## Cl/Si(111), reaction SiH4(g) + Cl* → H* + SiH3Cl(g) (exchange with a surface group; the two bonds swap partners) at a surface Si atom, 1.15 nm² surface cell
transition-state theory on HSE06-D3(BJ)//r²SCAN+rVV10 results
remark: not checked against measurements
log10 of the rate in s⁻¹ per unoccupied site for gas-phase reactant at 1 Torr crossing the barrier at 400 °C: -12.1
log10 of the rate in s⁻¹ per unoccupied site for gas-phase reactant at 1 Torr crossing the barrier at 600 °C: -8.8
log10 of the rate in s⁻¹ per unoccupied site for gas-phase reactant at 1 Torr crossing the barrier at 800 °C: -6.6
log10 of the rate in s⁻¹ per unoccupied site for gas-phase reactant at 1 Torr crossing the barrier at 1000 °C: -5.1